Within rev-vdW-DF2, the reaction Al(hfac)I2* → Al(hfac)I* + I* on Al/Cu-terminated η2-CuAl(001) (axes b < c < a) (hfac: hexafluoroacetylacetonate) (remark: this method missed its lab check) is found to have an activation barrier from the adsorbed reactant of 0.02 eV and an energy of the transition state relative to the gas-phase reactant of -2.92 eV.
Within r2SCAN+rVV10, the band of the O-H stretch of hydrogen-bonded OH bonded to two Al (the lower in wavenumber of 2 such; one mode per cell) at the reacting site after the step O-H* + (O)2MoF4* → (O)3MoF3* + HF (earlier: MoF6 binds at O-H and loses F as HF, then the grafted group loses F as HF to another O-H) on surface-hydroxylated α-Al2O3(0001) with bridge-bonded OH at an areal density of 15.3 nm⁻² (cell area 1.4 nm²) (remark: such values missed their lab check in r2SCAN+rVV10; the product may have lower forms) is found to have a harmonic wavenumber of 3564 cm-1 and a harmonic wavenumber with D in place of H of 2596 cm-1.
Within r2SCAN, a Zn atom (bonded to 4 O; 3.90 Å from the defect) at an O vacancy (charge +2; the missing O was bonded to 4 Zn; nearest metals Zn at 2.1 Å, Zn at 2.6 Å, Zn at 2.8 Å, Zn at 2.9 Å and Ga at 3.5 Å) in amorphous In-Ga-Zn-O (In:Ga:Zn = 1:3:6) (remark: not checked against measurements; a learned potential made the glass; without the cell's charged background, about 0.2 eV higher per unit of positive charge; with the core hole its sign may differ) is found to have an initial-state Zn 1s binding-energy shift (relative to its element's mean in the defect-free film) of -0.19 eV and an initial-state Zn 1s binding-energy shift (relative to the same atom without the defect) of 0.11 eV.
One impact of a neutral 15 eV Ar atom on monoclinic HfO2(-111) after chlorination, with terminal and bridging Cl densities of 2.3 and 6.9 per nm² (incident along the normal, aimed at a point 0.1 Å from the highest atom, which is Cl, on a line that passes 0.07 Å from Cl 2.1 Å above the top and 0.70 Å from Hf 0.2 Å below the top, slab at 0 K, depths below the host's highest atom, negative above it) was studied in r2SCAN molecular dynamics (remark: one trajectory, not a mean), where its distance from the projectile to its nearest atom (at 98.8 fs) equals 3.70 Å, its distance from the projectile to its nearest atom (at 133.9 fs) equals 3.78 Å and its distance from the projectile to its nearest atom (at 166.9 fs) equals 4.06 Å.
An ordered monolayer of the alkyne C12H5F17 (Ge-H* + R-C≡CH → Ge-CH=CHR*, R = 1H,1H,2H,2H-perfluorodecyl) on H/Ge(111) (1 ML, on-top sites) (surface density 2.41 molecules per nm², 1 in each cell) was studied in rev-vdW-DF2, where its number of gauche bonds in the tails equals 0 per cell, its mean number of bonds to the surface equals 1 per molecule and its bond length from the molecule's C to the surface's Ge equals 1.95 Å.
Within LAK on r2SCAN geometries, a Zn atom (bonded to 5 O; 3.49 Å from the defect) at interstitial H (charge -1; as H on metal; nearest metals Zn at 1.9 Å, In at 1.9 Å, Zn at 1.9 Å, Zn at 3.2 Å and Zn at 3.2 Å) in amorphous ternary oxide containing indium and zinc in a mole ratio of 1 to 2 (remark: such values missed their lab check; a learned potential made the glass; usually not the lowest form at this charge; includes a lasting rearrangement of the glass) is found to have a quadrupole coupling C_Q of ⁶⁷Zn of 24.9 MHz.
the aqueous cleavage of the Ga-P bond of Ga(OH)2(H2O)-PH2 (a cluster model of GaP) by H3PO4 (6 further explicit waters, etchant at 1 mol/L, a path on which the metal first binds the new group) was studied in ωB97M-V/SMD//B3LYP-D4 (remark: this method missed its lab check; includes the metal's uptake of water; the metal may hold too few waters), where its electronic energy of the product complex relative to the separated reactants equals -118.2 kJ/mol.
Within r2SCAN, Co substitution for Al at the coincidence-lattice interface between IrAl(110) and O-terminated α-quartz SiO2(0001) (solute at an Al site, 1.0 Å from the interface plane, 1.27 nm² of interface per solute atom, matching 10:6 surface unit cells, rotated 0°, SiO2 at 1.4% and -0.6% strain) (remark: not checked against measurements; an idealized interface, with no sites tried inside the SiO2; the partner has distorted; the host has moments that may be an artifact) is found to have a segregation energy from a substitutional site in bulk IrAl (negative if bound) of 1.07 eV.
Hf on Ge's site next to P on Ge's site in α-quartz GeO2 (P3121) (charge 0, spin 1/2, about C1 symmetry, nucleus: O with 2 Ge at 1.73 to 1.77 Å, 1.77 Å from the atom with the most spin) was studied in HSE06 (remark: this charge is never the stable one), where its principal ¹⁷O hyperfine value (smallest in size) equals -93.0 MHz, its principal ¹⁷O hyperfine value (middle in size) equals -93.3 MHz, its principal ¹⁷O hyperfine value (largest in size) equals -131 MHz and its core-polarization part of the isotropic ¹⁷O hyperfine coupling equals 7.97 MHz.
interfacial diffusion of H along the Ti-terminated Ir(111)–TiN(111) coincidence boundary (16:13 lattice match, 13.9° rotation, strains of 0.8% and 0.8% in TiN) was studied in RPBE (remark: the same calculation in r2SCAN missed its lab check; an idealized interface), where its activation energy including any defect formation (along [-101]) equals 0.43 eV, its activation energy including any defect formation (along [1-21]) equals 0.43 eV, its activation energy in the easiest direction minus the bulk's equals 0.12 eV and its activation energy in the easiest direction minus the bulk's, plus the segregation energy equals -0.61 eV.
the aqueous Al(OH)2(H2O)-AsH2 + HF reaction (Al–As cleavage, AlAs cluster model) (3 additional explicit H₂O, etchant at 1 mol L⁻¹, path starting with binding of the new group at the metal center) was studied in PBE0-D3(BJ)/SMD//B3LYP-D4 (remark: this method missed its lab check; includes the metal's uptake of water; the metal may hold too few waters), where its Gibbs energy of the product complex relative to the separated reactants (25 °C) equals -108.5 kJ/mol.
Interstitial Ru diffusion in C1 Hf1 (No. 225) was studied in r2SCAN, where its Bader charge of Ru (at the transition state) equals 0.00 e, its magnetic moment of Ru (at the transition state) equals 0 μB, its relaxation volume (at the transition state) equals 24.0 Å³, its shortest Ru-C distance (at the transition state) equals 1.94 Å and its shortest Ru-Hf distance (at the transition state) equals 2.14 Å.
Within PBE0-D3(BJ)//ωB97X-D3(BJ), the initial complex formed between WO(NH2)3Cl and NH3 in the gas phase before protolytic cleavage to WO(NH2)4 and HCl (spin multiplicity 1) (remark: not checked against measurements) is found to have an enthalpy at 298 K relative to the separated reactants of -35.8 kJ/mol.
the reaction HI* → H* + I* on Rh(111) precovered with 2.5 Me-amd per nm² (1.57 nm² cell, Me-amd: N,N'-dimethylacetamidinate) was studied in optB88-vdW//rev-vdW-DF2 (remark: the same calculation in rev-vdW-DF2 missed its lab check on clean surfaces' barriers; any barrier to entering the layer is left out; the saddle is mainly another motion than the bond's breaking), where its energy of the transition state relative to the gas-phase reactant equals -0.72 eV.
Within optB88-vdW//rev-vdW-DF2, the reaction HfCp(NH)Cl2* → HfCpNCl2* + H* on Hf/N-terminated HfN(100) (remark: this method puts whole depositions too far uphill) is found to have a reaction energy (each species adsorbed separately) of 0.35 eV.
The reaction Sr-O + H2 → Sr-H + H-O of one molecule with one Sr-O bond in amorphous SrTiO3 (at one 2.59 Å bond picked as typical, with the attacked Sr bonded to 7 O, and the leaving O to 1 Ti and 3 Sr at angles of 89°, 97° and 110° to the bond) was studied in r2SCAN on r2SCAN+rVV10 geometries (remark: the same calculation in r2SCAN+rVV10 missed its lab check on reaction energies; a learned potential made the glass; other bonds change too; the search is unsure in glasses with a metal; reducing the cations instead may be far more favourable; the attacked bond doesn't fully break), where its reaction energy (from the free gas and the empty glass, negative if favourable) equals 1.32 eV.
V_Si on Si-terminated C11b WSi2(112) (most stable rearrangement of the surface atoms found with 1×1 periodicity) was studied in PBEsol + transition-state theory with r2SCAN vibrations (remark: the same calculation in r2SCAN missed its lab check on pure metals' adatoms; may depend on the cell's size; this form of the face wouldn't be stable in equilibrium), where its log10 of the defect's own diffusion coefficient in cm²/s at 300 °C (across [11-1]) equals -4.6.
the reaction Al(iPr-amd)Cl* → AlCl* + iPr-amd* on Al-terminated NiAl(100) (iPr-amd: N,N'-diisopropylacetamidinate) was studied in harmonic transition-state theory on optB88-vdW//rev-vdW-DF2 (remark: the same calculation in rev-vdW-DF2 missed its lab check on barriers; DFT didn't follow the whole path), where its log10 of the forward rate constant in s⁻¹ (200 °C) equals 2.4, its log10 of the forward rate constant in s⁻¹ (300 °C) equals 4.3, its log10 of the forward rate constant in s⁻¹ (400 °C) equals 5.7 and its log10 of the backward rate constant in s⁻¹ (300 °C, per site at unit coverages) equals 0.6.
Within HSE06, P on Se's site in free-standing monolayer WSe2 (2H) under 2% biaxial tension (remark: a lower bound, as the guest's own compounds aren't counted; not checked against measurements) is found to have a formation energy when neutral (W-rich, with P from black P) of 0.56 eV and a formation energy when neutral (Se-rich, with P from black P) of 1.51 eV.
TaAl3 (I4/mmm) (D022 structure, in compression along [100], other stresses relaxed) was studied in r2SCAN, where its transverse strain (perpendicular to the load and to [010], at 11% compressive strain) equals 2.6 %, its transverse strain (perpendicular to the load and to [010], at 11.6% compressive strain) equals 2.8 %, its transverse strain (perpendicular to the load and to [010], at 12% compressive strain) equals 3.0 %, its transverse strain (perpendicular to the load and to [010], at 12.5% compressive strain) equals 3.2 %, its transverse strain (perpendicular to the load and to [010], at 13% compressive strain) equals 3.4 % and its transverse strain (perpendicular to the load and to [010], at 14% compressive strain) equals 4.0 %.
Within PBEsol at r2SCAN's lattice, Be on Al's site next to O on As's site in zinc-blende AlAs (F-43m) (charge 0, C3v symmetry, local vibrational mode: the highest of 7, 2-fold degenerate) is found to have a harmonic wavenumber (64-site cell, one k-point) of 570 cm-1.
An O atom (bonded to 1 Ga and 3 Zn at 1.86 to 2.16 Å) in amorphous ternary oxide containing gallium and zinc in a mole ratio of 1 to 5 (non-defective cell, melt-quench realization 6) was studied in LAK on r2SCAN geometries (remark: such values missed their lab check; a learned potential made the glass), where its quadrupole coupling C_Q of ¹⁷O equals 2.52 MHz.
B incorporated on the Si sublattice adjacent to Ti incorporated on the Si sublattice (BSi–TiSi) in beta-Si3N4 (No. 176) (charge 0, spin 1/2, about Cs symmetry, nucleus: N with 1 B at 1.63 Å, 1 Si at 1.78 Å and 1 Ti at 1.96 Å, with the most spin) was studied in HSE06, where its isotropic ¹⁴N hyperfine coupling a equals 26.6 MHz, its axial ¹⁴N hyperfine coupling b (A∥ = a + 2b) equals 34.8 MHz, its quadrupole coupling eQVzz/h of ¹⁴N equals 4.19 MHz, its field-gradient asymmetry η equals 0.57, its net spin on the atom (in its Voronoi cell) equals 0.718 electrons and its net s spin on the atom (in its PAW sphere) equals 0.019 electrons.
Within PBE0-D3(BJ)/SMD//B3LYP-D4 with no outer waters and a literature proton hydration energy, the aqueous half-reaction [Cu(C7H6N2)(H2O)5]²⁺ + e⁻ ⇌ [Cu(C7H6N2)(H2O)2]⁺ + 3 H2O (ligand, in any protonation state: benzimidazole) (remark: the same calculation in ωB97M-V/SMD missed its lab check; the method's mean absolute error on like measurements is 0.38 V) is found to have a standard reduction potential vs SHE of 0.71 V.
The ligand transfer F* + B(CH3)3 → CH3* + BF(CH3)2, which hands CH3 to a top Li atom (originally bonded to 5 F) on (100) facet of LiF (1.18 nm² surface cell) was studied in rev-vdW-DF2//r2SCAN+rVV10 (remark: not checked against measurements; the ligand ends on another atom), where its reaction energy (from the separated reactants to the separated products) equals 2.00 eV.
Within rev-vdW-DF2//r2SCAN+rVV10, the reaction O-H* + SiH3(NiPr2) → O-SiH3* + HNiPr2 (first ligand exchange) on AlN(10-10) with adsorbed OH (one per top Al) and H (one per top N) (0.93 nm² surface cell) (remark: not checked against measurements) is found to have an adsorption energy before reaction (negative if bound) of -0.56 eV, a reaction energy (from the separated reactants to the separated products) of -0.72 eV, a reaction energy (from the separated reactants to the adsorbed products, before desorption) of -1.29 eV and a desorption energy of the gaseous product of 0.57 eV.
Within PBE0-D3(BJ)/SMD//B3LYP-D4, the aqueous etch step in which water, assisted by H3PO4, cleaves the Si-Si bond of the Si cluster model SiH(OH)2-SiH3 (direct reaction in 1 M etchant without forming an adduct, 3 extra explicit solvent waters) (remark: this method missed its lab check) is found to have a Gibbs energy barrier at 25 °C (largest rise from the reactants or any minimum reached first) of 96.7 kJ/mol and a log10 of the Eyring rate per bond in s⁻¹ (25 °C, 1 mol/L of etchant) of -4.1.
Those unreacted O-H bonds that were held in place (3 per cell) around the step O-HfCl3* + H2O → O-HfCl2(OH)* + HCl (earlier: HfCl4 binds at O-H and loses Cl as HCl) on OH-terminated monoclinic ZrO2(-111) (4.5 bridging OH nm⁻²) (cell area 1.3 nm²) was studied in finite-field PBEsol (remark: not checked against measurements; the product may have lower forms; each bond is taken as a local mode), where its summed infrared intensity of their stretches (after the step, field normal to the surface) equals 34 km/mol.
Within harmonic transition-state theory on rev-vdW-DF2, the step IrF6* + B* → IrF5* + BF* on Ir(211) with a preadsorbed B coverage of 3.7 nm⁻² (surface cell area 1.09 nm²) (remark: this method missed its lab check on clean surfaces' barriers; the barrier may be too high, as the path starts above the reactants' lowest state; may be too fast, as any rise to the separated fragments isn't counted) is found to have a log10 of the forward rate constant in s⁻¹ (200 °C, per site at unit coverages) of 5.7, a log10 of the forward rate constant in s⁻¹ (300 °C, per site at unit coverages) of 6.9 and a log10 of the forward rate constant in s⁻¹ (400 °C, per site at unit coverages) of 7.8.
Interstitial Pt in zinc-blende InP (F-43m) (neutral) was studied in HSE06 (remark: from a small supercell, whose images affect the defect strongly), where its distance from Pt to P (the 2 nearest P) equals 2.38 Å, its distance from Pt to In (the nearest In) equals 2.56 Å, its distance from Pt to P (the 3rd nearest P) equals 2.69 Å and its distance from Pt to In (the 2nd to 3rd nearest In) equals 2.75 Å.
Within RPBE on rescaled r2SCAN geometries, a substrate-free layer, 1.18 nm thick, parallel to the (110) plane of Hf1 Si2 (No. 63) (20-layer slab, Si-terminated on both sides, outermost Si–Si interlayer spacing 0.38 Å before relaxation, transport along [001] at 300 K) (remark: not checked against measurements) is found to have a ballistic conductance per width of 4.59 G₀/nm, a ballistic conductance per cross-sectional area of 0.298 ×10¹⁵ S/m², a ratio to the bulk's ballistic conductance per area of 0.694 and a ratio to the bulk's conductivity (at the same constant relaxation time) of 0.405.
Within harmonic transition-state theory on r2SCAN+rVV10//rev-vdW-DF2, the reaction SiH2Cl2* → SiH2Cl* + Cl* on Si-terminated TaSi2(10-12) precovered with 7.9 CH3 per nm² (1.53 nm² cell) (remark: the same calculation in rev-vdW-DF2 missed its lab check on clean surfaces' barriers; the layer has a lower arrangement that the search missed; the surface itself rearranges; the layer rearranges into a higher form than its reference, and a lower one may exist; the barrier may be far too high, as the top wasn't joined to the reactant; no saddle, as the path falls straight to the products; further bonds break past the saddle) is found to have a log10 of the reaction probability per collision from the gas (300 °C, if the layer doesn't block it) of -21.2.